Simulation summary

* ScNbGe (P4/nmm, No. 129): r²SCAN volume-normalised absorption cross-section of a small spherical particle in water over 400–700 nm 12 μm²/μm³, volume-normalised absorption cross-section of a small spherical particle in water over 700–1350 nm 4.6 μm²/μm³
* Dy2PtAl6Si4 (R-3m, No. 166): r²SCAN volume-normalised absorption cross-section of a small spherical particle in water over 400–700 nm 13 μm²/μm³, volume-normalised absorption cross-section of a small spherical particle in water over 700–1350 nm 5.6 μm²/μm³